CoSi (P2_13), self-supporting film (orientation (110), thickness 0.62 nm), 12-layer slab, both surfaces Si-terminated, cut 0.58 Å above the underlying Co/Si layer, ordered F overlayer at 3.7 atoms/nm² on the upper surface only / PBEsol on rescaled r²SCAN geometries (remark: not checked against measurements) / E_ads per F atom (vs. ½ F2, negative = exothermic, ZPE excluded) -3.81 eV